Calculated properties

When CdHgO₂ (Pmmn) is calculated with r2SCAN+D3(BJ) (remark: doubtful: two programs disagree under rev-vdW-DF2), the mixing energy relative to HgO and CdO in the Pnma structure is 67.55 meV/atom.
We ran DFT-LDA on Cd₅Hg₃O₈ (P1) (remark: doubtful: it includes the strain energy of another functional's geometry) and found that its mixing energy relative to HgO and CdO in the Pnma structure is -0.068 meV/atom.